First-principles data

λ-cobalt dioxide was studied in r2SCAN meta-GGA, where its shear modulus of elasticity equals 57 GPa and its Young's modulus (Y) equals 146 GPa. SrNiO2 (C2/c) was studied in r2SCAN meta-GGA, where its calculated band gap E$_g$ equals 1.32 eV. Within r2SCAN+rVV10, a neutral missing I atom in trigonal Er$_2$CoSbI$_2$ (P3m1) (remark: 4f moments left out) is found to have a change in net spin moment caused by a single vacancy of 1 μ_B. Within r2SCAN meta-GGA, tetragonal Zr-Au-Al compound ZrAu$_4$Al$_2$ (I4/mmm) is found to have a crystallographic density D$_x$ of 12.65 g/cc, an energy relative to the most stable decomposition products of 77 meV/atom, an energy of cohesion of 4.24 eV/atom and a density of states at the Fermi level of 0.37 per eV per atom. Within r2SCAN+rVV10, tetragonal lithium mercury indium sulfide (LiHg$_2$InS$_4$) (I-4) is found to have a shear modulus of elasticity of 16 GPa and a Young's modulus (Y) of 42 GPa. monoclinic (COS)(CO$_2$)$_7$(011) surface (P2$_1$) was studied in r2SCAN+rVV10, where its surface energy γ equals 0.12 J/m^2. The (103) facet of orthorhombic lanthanum titanium niobium nitride (LaTi$_3$NbN$_5$) (Pmmn) was studied in r2SCAN meta-GGA, where its workfunction equals 2.69 eV. trigonal CaLa$_2$Al$_2$TiO$_9$ (P3c1) was studied in r2SCAN meta-GGA, where its heat of formation equals -3.55 eV/atom.